| Compound | Space group | Theory | Electron band mass [mₑ] |
|---|---|---|---|
| Cs₃CaF₇ | #8 | r²SCAN | 23.00 |
| Rb₈Sb₂Se | #71 | r2SCAN+rVV10 | 0.21 |
| lithium samarium tungstate | #2 | r²SCAN | 6.00 |
| Li2NpPuN4 | I-4m2 | r²SCAN | 2.00 |
| C6H12N2O6P2Zn2 | P21/c | r2SCAN+rVV10 | 2.00 |
| FrPbI₂Br | #123 | r2SCAN+rVV10 | 0.20 |
| MgIn2Se4 | I-42m | r2SCAN+rVV10 | 0.17 |
| C₇H₁₄BrNO | #2 | r2SCAN+rVV10 | 5.70 |
| LiSrUBr₆ | #163 | r2SCAN+U | 9.50 |
| RhAsTe | #29 | r²SCAN | 1.30 |
| LiBiCuO₃ | #2 | r²SCAN | 4.30 |
| CaTaNbO6 | P-31c | r²SCAN | 5.50 |
| GdAgSe₂ | #109 | r2SCAN+rVV10 | 0.72 |
| C2H4AgN5O5 | Cc | r2SCAN+rVV10 | 15.00 |
| Cs₂LiAlBi₂ | #72 | r2SCAN+rVV10 | 0.51 |
| C₁₁H₁₀O₂ | #2 | r2SCAN+rVV10 | 11.00 |
| ZnCl6 | P-1 | r2SCAN+rVV10 | 0.85 |
| TiVS₃ | #148 | r²SCAN | 1.90 |
| Fr₂WOCl₅ | #107 | r2SCAN+U+rVV10 | 8.20 |
| C₂₆H₁₆N₈O₂ | #2 | r2SCAN+rVV10 | 2.70 |
| perovskite YRuO₃ | - | r²SCAN | 2.90 |
| Cs₂MnCl₄F₂ | #139 | r2SCAN+U+rVV10 | 5.00 |
| LuCuB₅O₁₀ | #72 | r²SCAN | 42.00 |
| C₁₆H₂₄Cl₄N₂Pd | #5 | r2SCAN+rVV10 | 3.20 |